| Formula | Symmetry | Case | Functional | Calculated band gap [eV] |
|---|---|---|---|---|
| tetragonal Ba-Pt-Zn-Sn compound BaPtZn2Sn | I4mm | - | DFT-HSE06 | 0.0 |
| Co3Ge | Pm-3m | - | HSE12s | 0.0 |
| triclinic ordered BaTeSe0.5S0.5 | P1 | (001) biaxial strain, ε = -2.4% | DFT-HSE06 | 1.2 |
| monoclinic aluminum gallium telluride AlGaTe3 | Cc | (100) biaxial strain, ε = +1% | DFT-HSE06 | 1.2 |
| monoclinic BaK2SnS2Se2 | C2 | - | DFT (LDA) | 1.9 |
| Ca2RuPt3 | R-3m | - | DFT-r2SCAN | 0.0 |
| orthorhombic ordered PbGe0.4Si0.6 | Imm2 | - | DFT (LDA) | 0.0 |
| tetragonal yttrium osmium germanide YOsGe3 | I4mm | - | MS2 | 0.0 |
| rhombohedral rubidium aluminum selenide RbAlSe2 | R-3m | - | BEEF-vdW | 1.7 |
| cubic HfTi3CN3 | Pm-3m | - | HSEsol | 0.0 |
| monoclinic ordered Sn0.5Ge0.5S0.5Se0.5 | Cm | - | CAM-B3LYP | 2.7 |
| orthorhombic Al2STe2 | Imm2 | - | DFT-PBEsol | 2.1 |
| orthorhombic calcium platinum oxide Ca2PtO4 | Cmmm | - | DFT-r2SCAN | 1.7 |
| trigonal Y3PSe2 | P-3m1 | - | DFT-HSE06 | 0.0 |
| trigonal Ga3Al3TeSe2S3 | P31m | under biaxial strain of +2% in the (0001) plane, other dimensions fixed | r2SCAN+rVV10 | 1.7 |
| tetragonal RbInF2Cl2 | P4/mmm | in the CsInF2Cl2 lattice | DFT-r2SCAN | 3.9 |